Simulation summary

r2SCAN-D4//ωB97X-D3(BJ) run on the gas-phase dissociative electron attachment e⁻ + Co(CO)(NO)(NCMe) → Co(CO)(NCMe)⁻ + NO, NCMe: acetonitrile (remark: not checked against measurements; a ground state's spin is unsure) finished: thermochemical threshold at 0 K = 1.55 eV
PBE0-D3(BJ)//ωB97X-D3(BJ) run on gas-phase dissociative ionization e⁻ + YH(NHMe)2 → YH(NHMe)⁺ + NHMe + 2 e⁻ (remark: not checked against measurements) finished: thermochemical threshold at 0 K = 9.40 eV
r2SCAN-D4//ωB97X-D3(BJ) run on gas-phase dissociative electron attachment e⁻ + InMe3(OH2) → InMe2(OH2)⁻ (as loosely held pieces) + CH3 (remark: not checked against measurements) finished: thermochemical threshold at 0 K = 1.26 eV
ωB97M-V//ωB97X-D3(BJ) run on gas-phase dissociative ionization e⁻ + MoCl4(PMe3) → MoCl3(PMe3) + Cl⁺ + 2 e⁻ (remark: not checked against measurements; a ground state's spin is unsure) finished: thermochemical threshold at 0 K = 16.28 eV
CCSD(T)//ωB97X-D3(BJ) run on gas-phase dissociative electron attachment e⁻ + n-C6H14 → nPr⁻ + nPr, parent molecule: hexane (remark: not checked against measurements) finished: thermochemical threshold at 0 K = 3.77 eV
ωB97M-V//ωB97X-D3(BJ) run on dissociative electron attachment to gas-phase SO2H2 giving S(O)H2⁻ (a weakly bound complex of fragments) + O (remark: not checked against measurements) finished: thermochemical threshold at 0 K = 3.48 eV
ωB97M-V//ωB97X-D3(BJ) run on the gas-phase dissociative ionization e⁻ + CuCp(CO) → CuCp + CO⁺ + 2 e⁻ (remark: not checked against measurements) finished: thermochemical threshold at 0 K = 15.98 eV
CCSD(T)//ωB97X-D3(BJ) run on the gas-phase ion-pair formation e⁻ + CF3CF=CHF → CHF=CF⁻ + CF3⁺ + e⁻, parent molecule: (Z)-1,2,3,3,3-pentafluoropropene (remark: not checked against measurements) finished: thermochemical threshold at 0 K = 11.72 eV